{"formula": "monoclinic ZrO2", "sg": "P21/c", "case": "Cl on O's site next to Sr on Zr's site, charge +4, at a 3-fold site of O, C1 symmetry", "xc": "r²SCAN", "average distance between the defect Cl atom and 2 neighboring O atoms [Å]": 1.667, "total spin moment m_spin [μ_B]": 1}